{"formula": "GaAlSb2", "sg": "P3m1", "case": "Va_Ga (q = 0) center (site 2 of 3), 36-atom cell, chemical potentials of the pure elements", "xc": "PET-OMat-S+D3(BJ) (machine-learned potential)", "defect formation enthalpy ΔHf [eV]": 2.07}
{"formula": "In2GaAs2Sb", "sg": "P-3m1", "case": "Va_Sb (q = 0) center, -0.8% biaxial strain in the (0001) plane of the ordered structure, 24-atom supercell, referenced to the pure elements", "xc": "PET-OMat-S (machine-learned potential)", "defect formation enthalpy ΔHf [eV]": 0.05}
{"formula": "Y2AlSi2", "sg": "C2/m", "case": "Va_Y (q = 0) center, +1.5% biaxial (001) strain, 35-atom supercell, elemental reference states", "xc": "DFT (PBE)", "remark": "doubtful: it includes the strain energy of another functional's geometry", "defect formation enthalpy ΔHf [eV]": 4.08}
{"formula": "In5GaN6", "sg": "P3m1", "case": "H_i (q = 0) center, 36-atom cell, chemical potentials of the pure elements", "xc": "DFT (r2SCAN)", "remark": "doubtful: it includes the strain energy of another functional's geometry", "defect formation enthalpy ΔHf [eV]": 0.28}
{"formula": "Nb", "sg": "Im-3m", "case": "neutral H interstitial, 32-atom cell, from the pure elements", "xc": "PET-OMat-S (machine-learned potential)", "defect formation enthalpy ΔHf [eV]": -0.39}
{"formula": "4H-Ge", "sg": "P6_3/mmc", "case": "Va_Ge (q = 0) center (site 2 of 2), -3% biaxial (0001) strain, 32-atom supercell, elemental reference states", "xc": "DFT (r2SCAN)", "remark": "doubtful: it includes the strain energy of another functional's geometry", "defect formation enthalpy ΔHf [eV]": 2.81}
{"formula": "WReO6", "sg": "P4/mmm", "case": "Va_O (q = 0) center (next to 2 W), 32-atom cell, chemical potentials of the pure elements", "xc": "DFT (PBE)", "defect formation enthalpy ΔHf [eV]": 3.73}
{"formula": "GeSi3", "sg": "P3m1", "case": "neutral Ge interstitial, 36-atom cell, Ge-rich", "xc": "DFT (PBE)", "defect formation enthalpy ΔHf [eV]": 3.44}